- Y2ScAlO6 [C2/m]: DFT (PBEsol) formation energy -3.47 eV per atom
- YRu<sub>2</sub>Ga<sub>3</sub> [P6/mmm]: DFT (LDA) formation energy -0.46 eV per atom
- RhAl<sub>3</sub> [Pm-3m]: DFT (r2SCAN) cell parameter a 3.842 Å, volumetric mass density 5.383 g/cm^3, average nearest-neighbor distance 2.717 Å
- LiAgGa<sub>2</sub>Te<sub>4</sub> [I-4], +3.6% strain applied along the [110] axis: Hartree-Fock E<sub>strain</sub> 4.764 meV/atom, σ (uniaxial, tension positive) 1.231 GPa
- BaBiAsO<sub>6</sub> [P312]: DFT (PBEsol) formation energy -1.65 eV per atom
- Cs<sub>2</sub>RbAlF<sub>6</sub> [Fm-3m]: SevenNet-l3i5 (machine-learned potential) volume per atom 19.5 Å³ per atom
- Ni<sub>2</sub>AuSi [P4/mmm], fixed Ni<sub>2</sub>AuGa cell: DFT (LDA) average electron speed at the Fermi level 3.185 10⁵ m/s
- Rh (rhodium metal) [R-3m]: hybrid DFT (HSE06) density of states within about 0.2 eV of the Fermi energy 0.967 states/eV per atom, average electron speed at the Fermi level 5.659 10⁵ m/s